Formula	Space group	System	Method	Density of states within about 0.4 eV of the Fermi energy [states/eV per atom]
rhombohedral Sc$_8$Si$_3$Te$_4$Se	R$\bar{3}$m, #166	Vac$_\text{Sc}^{×}$ center (next to 1 Se, 2 Si and 3 Te), 32 atoms per supercell	r2SCAN+SOC	0.258